First-principles data

Within r2SCAN, an O atom (bonded to 2 In and 1 Ga; 3.13 Å from the defect) at an O vacancy holding one H (charge +1; as H on metal; the missing O was bonded to 2 In and 1 Ga; nearest metals In at 1.9 Å, In at 2.1 Å, Ga at 2.7 Å, Ga at 3.1 Å and Ga at 3.4 Å) in amorphous indium gallium zinc oxide with an atomic ratio of In:Ga:Zn = 3:2:1 (remark: such values missed their lab check; a learned potential made the glass) is found to have a ¹⁷O QCC (C_Q) of 3.69 MHz and an EFG asymmetry parameter η of 0.52.
An O atom (bonded to 3 In and 1 Zn; 3.69 Å from the defect) at an O vacancy (charge +2; the missing O was bonded to 3 In; nearest metals In at 2.0 Å, In at 2.3 Å, Zn at 3.3 Å, In at 3.3 Å and In at 3.6 Å) in amorphous InZnO_x (In/Zn = 2/1) was studied in LAK on r²SCAN geometries (remark: such values missed their lab check; a learned potential made the glass; the structure isn't a minimum in HSE06; includes a lasting rearrangement of the glass), where its ¹⁷O QCC (C_Q) equals -2.07 MHz.
Within r2SCAN, an O atom (bonded to 1 In and 3 Zn; 3.43 Å from the defect) at an O vacancy (charge 0; the missing O was bonded to 2 In and 2 Zn; nearest metals In at 1.6 Å, Zn at 1.8 Å, In at 2.3 Å, Zn at 2.5 Å and Zn at 3.4 Å) in amorphous indium gallium zinc oxide with an atomic ratio of In:Ga:Zn = 2:1:3 (remark: such values missed their lab check; a learned potential made the glass) is found to have a ¹⁷O QCC (C_Q) of 1.57 MHz and an EFG asymmetry parameter η of 0.70.
An O atom (bonded to 1 In and 2 Ga at 1.83 to 2.11 Å) in amorphous InGaO_x (In/Ga = 1/1) (quenched, defect-free, sample ID 6) was studied in LAK on r²SCAN geometries (remark: such values missed their lab check; a learned potential made the glass), where its ¹⁷O QCC (C_Q) equals 5.06 MHz.
Within r2SCAN, an O atom (bonded to 3 Ga; to 3 Ga and 1 Zn without the defect; 1.74 Å from the defect) at interstitial H (charge +1; as a hydroxyl; nearest metals Zn at 2.5 Å, Ga at 2.6 Å, In at 2.6 Å, Ga at 2.8 Å and Ga at 2.8 Å) in amorphous In-Ga-Zn oxide (In:Ga:Zn = 1:4:1) (remark: such values missed their lab check; a learned potential made the glass; includes a lasting rearrangement of the glass) is found to have a ¹⁷O QCC (C_Q) of -3.91 MHz and an EFG asymmetry parameter η of 0.83.
Within LAK on r²SCAN geometries, an O atom (bonded to 3 Ga; 3.69 Å from the defect) at an O vacancy holding one H (charge +1; as H on metal; the missing O was bonded to 3 Ga; nearest metals Ga at 1.9 Å, Ga at 2.2 Å, Ga at 2.2 Å, Ga at 3.2 Å and Ga at 3.4 Å) in Ga2O3 in the amorphous phase (remark: such values missed their lab check; a learned potential made the glass) is found to have a ¹⁷O QCC (C_Q) of 5.40 MHz.
An O atom (bonded to 2 In, 1 Ga and 1 Zn; 3.44 Å from the defect) at interstitial H (charge -1; as H on metal; nearest metals In at 1.8 Å, Zn at 2.0 Å, In at 2.6 Å, Ga at 3.0 Å and Ga at 3.2 Å) in amorphous indium gallium zinc oxide with an atomic ratio of In:Ga:Zn = 4:1:1 was studied in LAK on r²SCAN geometries (remark: such values missed their lab check; a learned potential made the glass; usually not the lowest form at this charge), where its ¹⁷O QCC (C_Q) equals 3.56 MHz.
Within HSE06 on r²SCAN geometries, an O atom (bonded to 3 Ga; 3.95 Å from the defect) at interstitial H (charge +1; as a hydroxyl; nearest metals Zn at 2.4 Å, Zn at 2.4 Å, Zn at 2.6 Å, Ga at 2.7 Å and Zn at 2.7 Å) in amorphous GaZnO_x (Ga/Zn = 1/1) (remark: such values missed their lab check; a learned potential made the glass; includes a lasting rearrangement of the glass) is found to have a ¹⁷O QCC (C_Q) of 6.57 MHz.
Within LAK on r²SCAN geometries, an O atom (bonded to 2 In and 1 Ga; 3.46 Å from the defect) at interstitial H (charge -1; as a hydroxyl; nearest metals Ga at 2.4 Å, Ga at 2.6 Å, In at 2.6 Å, Ga at 2.7 Å and In at 3.0 Å) in amorphous In-Ga oxide (In:Ga = 1:2) (remark: such values missed their lab check; a learned potential made the glass; metals trap two of the electrons, and in HSE06 such forms are almost never as stable as charge +1) is found to have a ¹⁷O QCC (C_Q) of 4.23 MHz.
An O atom (bonded to 2 In and 1 Zn; 3.44 Å from the defect) at an O vacancy with one H 3.4 Å away (charge -1; as H on metal; the missing O was bonded to 3 In and 1 Zn; the metals nearest to the vacant site are Ga at 1.6 Å, In at 1.7 Å, In at 2.4 Å, Zn at 3.0 Å and In at 3.6 Å) in amorphous indium gallium zinc oxide with an atomic ratio of In:Ga:Zn = 2:1:1 was studied in r2SCAN (remark: such values missed their lab check; a learned potential made the glass; metals trap two of the electrons, and in HSE06 such forms are almost never as stable as charge +1), where its ¹⁷O QCC (C_Q) equals 4.10 MHz and its EFG asymmetry parameter η equals 0.70.
An O atom (bonded to 3 Ga; 3.75 Å from the defect) at an O vacancy holding two H (charge 0; as two H on metals; the missing O was bonded to 3 Ga; nearest metals Ga at 1.7 Å, Ga at 1.9 Å, Ga at 2.1 Å, Zn at 2.9 Å and Ga at 3.0 Å) in amorphous GaZnO_x (Ga/Zn = 5/1) was studied in HSE06 on r²SCAN geometries (remark: such values missed their lab check; a learned potential made the glass), where its ¹⁷O QCC (C_Q) equals 5.39 MHz.
An O atom (bonded to 3 In; 2.89 Å from the defect) at interstitial H (charge -1; as H on metal; nearest metals In at 1.8 Å, In at 2.6 Å, In at 2.9 Å, In at 3.0 Å and In at 3.1 Å) in amorphous In-Ga-Zn oxide (In:Ga:Zn = 10:1:1) was studied in HSE06 on r²SCAN geometries (remark: such values missed their lab check; a learned potential made the glass; the structure isn't a minimum in HSE06; usually not the lowest form at this charge; the sign means little, as η is near 1), where its ¹⁷O QCC (C_Q) equals -5.56 MHz.
An O atom (bonded to 1 In, 1 Ga and 1 Zn at 1.82 to 2.07 Å) (the lower in coupling of 2 such) in amorphous InGaZnO4 (cooled at 3 K/ps) (defect-free, quenched sample 6) was studied in LAK on r²SCAN geometries (remark: such values missed their lab check; a learned potential made the glass), where its ¹⁷O QCC (C_Q) equals 4.29 MHz.
An O atom (bonded to 1 In and 3 Ga; 3.08 Å from the defect) at an O vacancy (charge 0; the missing O was bonded to 2 In and 1 Ga; nearest metals Ga at 1.5 Å, In at 2.4 Å, In at 2.5 Å, Zn at 2.9 Å and Ga at 2.9 Å) in amorphous indium gallium zinc oxide with an atomic ratio of In:Ga:Zn = 2:3:1 was studied in HSE06 on r²SCAN geometries (remark: such values missed their lab check; a learned potential made the glass), where its ¹⁷O QCC (C_Q) equals -2.48 MHz.
Within HSE06 on r²SCAN geometries, an O atom (bonded to 2 In and 2 Ga; 3.91 Å from the defect) at an O vacancy (charge +2; the missing O was bonded to 1 In and 2 Ga; nearest metals Ga at 2.1 Å, Ga at 2.3 Å, In at 2.4 Å, Ga at 3.1 Å and Ga at 3.2 Å) in amorphous InGaO_x (In/Ga = 1/5) (remark: such values missed their lab check; a learned potential made the glass; includes a lasting rearrangement of the glass) is found to have a ¹⁷O QCC (C_Q) of 2.55 MHz.
An O atom (neighbours Ga at 1.85 Å (which has 4 O), Zn at 1.92 Å (4 O), In at 2.06 Å (4 O); 3.03 Å from the defect) at an O vacancy (charge 0; the missing O was bonded to 1 In, 1 Ga and 1 Zn; nearest metals Ga at 1.7 Å, Zn at 1.7 Å, In at 2.9 Å, Ga at 3.1 Å and Ga at 3.2 Å) in amorphous In-Ga-Zn oxide (In:Ga:Zn = 1:2:1) was studied in LAK on r²SCAN geometries (remark: such values missed their lab check; a learned potential made the glass; includes a lasting rearrangement of the glass), where its ¹⁷O QCC (C_Q) equals 5.48 MHz and its EFG asymmetry parameter η equals 0.62.
An O atom (bonded to 3 In; 3.65 Å from the defect) at an O vacancy (charge +2; the missing O was bonded to 2 In and 1 Ga; nearest metals Ga at 2.0 Å, In at 2.0 Å, In at 2.5 Å, In at 3.4 Å and In at 3.4 Å) in amorphous InGaO_x (In/Ga = 2/1) was studied in LAK on r²SCAN geometries (remark: such values missed their lab check; a learned potential made the glass), where its ¹⁷O QCC (C_Q) equals 5.15 MHz.
An O atom (bonded to 3 In; 3.41 Å from the defect) at interstitial H (charge -1; as H on metal; nearest metals In at 1.9 Å, In at 1.9 Å, In at 2.3 Å, In at 3.0 Å and Zn at 3.6 Å) in amorphous InZnO_x (In/Zn = 5/1) was studied in HSE06 on r²SCAN geometries (remark: such values missed their lab check; a learned potential made the glass; usually not the lowest form at this charge), where its ¹⁷O QCC (C_Q) equals 3.57 MHz.
Within r²SCAN with semicore states, an O atom (bonded to 3 Ga at 1.87 to 2.09 Å) in amorphous GaZnO_x (Ga/Zn = 2/1) (quenched, defect-free, sample ID 6) (remark: such values missed their lab check; a learned potential made the glass) is found to have a ¹⁷O QCC (C_Q) of 5.15 MHz.
Within LAK on r²SCAN geometries, an O atom (bonded to 4 In; to 3 In without the defect; 3.23 Å from the defect) at an O vacancy holding one H (charge +1; as H on metal; the missing O was bonded to 4 In; nearest metals In at 2.2 Å, In at 2.3 Å, In at 2.3 Å, In at 2.4 Å and In at 3.6 Å) in amorphous InGaO_x (In/Ga = 3/1) (remark: such values missed their lab check; a learned potential made the glass) is found to have a ¹⁷O QCC (C_Q) of 1.02 MHz.
Within HSE06 on r²SCAN geometries, an O atom (bonded to 2 In and 1 Zn; to 3 In and 1 Zn without the defect; 3.48 Å from the defect) at an O vacancy (charge +2; the missing O was bonded to 2 In, 1 Ga and 1 Zn; nearest metals Ga at 1.6 Å, Zn at 2.1 Å, In at 2.6 Å, In at 2.8 Å and Zn at 3.4 Å) in amorphous indium gallium zinc oxide with an atomic ratio of In:Ga:Zn = 2:1:2 (remark: such values missed their lab check; a learned potential made the glass) is found to have a ¹⁷O QCC (C_Q) of 5.87 MHz.
Within HSE06 on r²SCAN geometries, an O atom (bonded to 2 Ga and 1 Zn; 3.61 Å from the defect) at an O vacancy (charge +2; the missing O was bonded to 1 In and 2 Ga; nearest metals Ga at 1.8 Å, In at 2.4 Å, Ga at 2.7 Å, Ga at 3.2 Å and In at 3.6 Å) in amorphous indium gallium zinc oxide with an atomic ratio of In:Ga:Zn = 1:1:2 (remark: such values missed their lab check; a learned potential made the glass) is found to have a ¹⁷O QCC (C_Q) of 5.83 MHz.
An O atom (bonded to 3 In at 2.07 to 2.08 Å) in amorphous indium gallium zinc oxide with an atomic ratio of In:Ga:Zn = 3:1:1 (quenched, defect-free, sample ID 7) was studied in r²SCAN with semicore states (remark: such values missed their lab check; a learned potential made the glass), where its ¹⁷O QCC (C_Q) equals 5.63 MHz.
An O atom (bonded to 1 Ga and 2 Zn at 1.85 to 1.92 Å) in amorphous GaZnO_x (Ga/Zn = 1/2) (quenched, defect-free, sample ID 6) was studied in LAK on r²SCAN geometries (remark: such values missed their lab check; a learned potential made the glass), where its ¹⁷O QCC (C_Q) equals 4.30 MHz.